Calculations on the (101) surface of Ag1 F1 Se1 Sr1 (P4/nmm) (terminated by Se over AgF, from the bulk band edges) with r²SCAN yield a valence band maximum below the vacuum level of 5.45 eV.
Calculations on the (100) surface of HoCuS2 (Pnma) (ending in CuS over Ho) with r²SCAN (remark: 4f levels left out) yield an azimuthally averaged tensile surface stress of 0.0 N/m.
With r²SCAN, we obtain for the (0001) surface of Ir2 P2 Sr1 (P3₂21) (terminated by P over SrIr and, on the other side, terminated by Ir over P) an averaged surface energy E_surf of 1.46 J/m2 and a mean surface stress (f_xx + f_yy)/2 (tension positive) of 0.6 N/m.
With r²SCAN, we obtain for the (001) surface of bismuth niobate (P1̄) (terminated by O over Bi) an O surface-atom displacement along the outward normal, referenced to the slab center of 0.05 angstrom.
With r2SCAN with HSE06 band edges, we obtain for H at an interstitial site (Hᵢ) in α-terbium sesquisulfide (remark: 4f levels left out) an E(-/+) - E_VBM of 1.15 eV and an E_CBM - E(-/+) of 0.17 eV.
Calculations on interstitial Tl (Tlᵢ) in K1 O2 Tl1 (R3̄m) (in the growth regime where the defect forms most readily) with r2SCAN with HSE06 band edges (remark: further charges may be stable) yield a formation energy (E_F = E_g/2) of 2.75 eV.
Calculations on a Mg-site vacancy (V_Mg) in ordered Mg₀.₅Cd₀.₅Te₀.₇₅Se₀.₂₅ (C2) with r2SCAN+rVV10 with HSE06 band edges (remark: further charges may be stable) yield an unpaired-electron count n_unp at a net charge of +2 of 0.00, an unpaired-electron count n_unp at a net charge of 0 of 0.00, an unpaired-electron count n_unp at a net charge of -1 of 1 and an unpaired-electron count n_unp at a net charge of -2 of 0.00.
With RPA+ on HSE06's orbitals, we obtain for a neutral O vacancy in GeO2 (α-quartz, charge 0) (remark: this method missed its lab check) an E_f (μ = 1/2 E(O₂), free molecule) of 3.59 eV.
With r²SCAN, we obtain for the (101) surface of K2NiF4-type C2S (terminated by a half-occupied layer of Ca over O) an averaged surface energy E_surf of 1.38 J/m2, an occupied surface-state energy referenced to the valence band top of 0.40 eV, a surface LUMO depth below the bulk conduction band minimum of 2.28 eV and a mean surface stress (f_xx + f_yy)/2 (tension positive) of 0.9 N/m.
Calculations on the (100) surface of Ag8 Ca19 N7 (Fm3̄m) (terminated by Ag₄N over 5 Ca) with r²SCAN yield an azimuthally averaged tensile surface stress of 0.4 N/m.
With r²SCAN, we obtain for the (10-10) surface of ReBe2 (P63/mmc) (ending in 2 Be over Re2Be) a vacuum work function of 4.91 eV.
Calculations on the (010) surface of chromium pentafluoride (Pbcm) (terminated by a half-occupied layer of F over F) with r2SCAN+U+rVV10 yield an occupied surface-state energy referenced to the valence band top of 0.53 eV and an azimuthally averaged tensile surface stress of 0.2 N/m.
Calculations on the Zn-Ca pair (Zn_Ga–Ca_Ga) in β-gallium(III) oxide with HSE06 yield an E(-/0) - E_VBM of 0.98 eV, an E_CBM - E(-/0) of 3.20 eV, an E(2-/-) - E_VBM of 1.55 eV and an E_CBM - E(2-/-) of 2.64 eV.
With HSE06, we obtain for the (111) surface of Cr1 Mg5 S6 (C2/m) (terminated by Mg₂S₂ over MgCrS₂, from the bulk band edges) a valence band maximum below the vacuum level of 4.52 eV.
With HSE06, we obtain for N on O's site next to interstitial F in monoclinic ZrO2 (P21/c) (remark: N_O–F_i(+4) can rearrange into a lower defect; the host may rearrange around N_O–F_i(+4); N_O–F_i can rearrange into a lower defect) a M_tot (q = +4) of 0 Bohr magnetons.
Calculations on a dilute Pd solute in YMgAg (P-62m) with r²SCAN (remark: it replaces Ag; with a chemical potential of -0.63 eV for the replaced atom) yield an enthalpy of dissolution of the solute from its elemental form of -1.84 eV.
With r2SCAN+U, we obtain for the (101̄) surface of La2 Mn1 O6 V1 (P2₁/c) (terminated by O over O and O, from the bulk band edges) a conduction band minimum below the vacuum level of 3.40 eV.
With r2SCAN+rVV10 with HSE06 band edges, we obtain for a Hf-site vacancy (V_Hf) in 1T-hafnium disulphide (in the growth regime where the defect forms most readily) a defect formation energy ΔH_D,q (q = -4, E_F = E_V) of 7.65 eV.
Calculations on the (401̄) surface of ordered GeSe₁.₅S₀.₅ (Cm) (terminated by Se over S, from the bulk band edges) with r2SCAN+rVV10 yield a valence band maximum below the vacuum level of 6.18 eV.
Calculations on a configurationally random alloy of ZrSe₁.₁₂₅S₁.₈₇₅ (P2₁/m) with r2SCAN+rVV10 yield a mean nearest-neighbour Zr–Se distance of 2.77 angstrom, a mean nearest-neighbour Zr–S distance of 2.69 angstrom, a mean separation between nearest-neighbor selenium atoms of 2.34 angstrom, a mean nearest-neighbour Se–S distance of 2.22 angstrom and a mean separation between nearest-neighbor sulfur atoms of 2.07 angstrom.
Calculations on Cu2 O15 V6 (P1̄) with r²SCAN yield a formation energy per atom of -2.29 eV atom⁻¹.
With r²SCAN, we obtain for the (001) surface of Dy1 Ga2 Pd1 (Cmcm) (terminated by Ga over DyPd) an azimuthally averaged tensile surface stress of 1.1 N/m.
Calculations on Cl on O's site in Bi2WO6 (Pca21) (site 4a at 0.07 0.14 0.61, in the growth that favours it most) with r2SCAN with HSE06 band edges yield a defect formation energy ΔH_D,q (q = +1, E_F = E_V) of -1.06 eV.
With r²SCAN, we obtain for the (100) surface of delta′-LiAl₃ (terminated by a half-occupied layer of LiAl over 2 Al) an azimuthally averaged tensile surface stress of 1.2 N/m.